First-principles data

Within r2SCAN meta-GGA, Pd2PtAg [No. 65] is found to have a density of 13.87 g/cm³, an energy above competing phases of -8 meV/atom, a cohesive energy of 4.25 eV/atom and a states at Fermi level of 1.02 per eV per atom.
LiCuTe2 [No. 25] was studied in r²SCAN+rVV10, where its density equals 5.78 g/cm³, its energy above competing phases equals 136 meV/atom, its cohesive energy equals 3.03 eV/atom and its states at Fermi level equals 0.44 per eV per atom.
Within DFT (PBEsol), BaHg2Tl2 [No. 129] is found to have a density of 10.55 g/cm³ and a states at Fermi level of 0.48 per eV per atom.
Within r²SCAN+rVV10, In2BN [Pma2] is found to have a density of 5.47 g/cm³, an energy above competing phases of 72 meV/atom, a cohesive energy of 4.73 eV/atom and a states at Fermi level of 0.24 per eV per atom.
Within r²SCAN+rVV10, Ba2MgMoO6 [Fm-3m] is found to have a density of 6.21 g/cm³, an energy above competing phases of -49 meV/atom and a cohesive energy of 5.90 eV/atom.
Mg2PI [R-3m] was studied in r2SCAN meta-GGA, where its density equals 3.61 g/cm³, its energy above competing phases equals 79 meV/atom and its cohesive energy equals 2.91 eV/atom.
Within r²SCAN+rVV10, ordered PbZr0.5Ti0.5O3 [No. 146] is found to have a density of 8.11 g/cm³, an energy above competing phases of 24 meV/atom and a cohesive energy of 6.09 eV/atom.
Within r²SCAN+rVV10, RbIF2 [No. 205] is found to have a density of 4.21 g/cm³, an energy above competing phases of 76 meV/atom and a cohesive energy of 2.99 eV/atom.
Ba8Ti3SiS16 [No. 6] was studied in r2SCAN meta-GGA, where its density equals 3.74 g/cm³, its energy above competing phases equals 0 meV/atom and its cohesive energy equals 5.01 eV/atom.
Within r2SCAN meta-GGA, ordered BaHf0.5Ti0.5O3 [No. 225] is found to have a density of 7.29 g/cm³ and a cohesive energy of 6.74 eV/atom.
Li5H4F [No. 160] was studied in r2SCAN meta-GGA, where its density equals 0.98 g/cm³, its energy above competing phases equals 39 meV/atom and its cohesive energy equals 2.78 eV/atom.
Within r2SCAN meta-GGA, Ba4GeTe2 [No. 122] is found to have a density of 5.19 g/cm³, an energy above competing phases of 21 meV/atom and a cohesive energy of 3.83 eV/atom.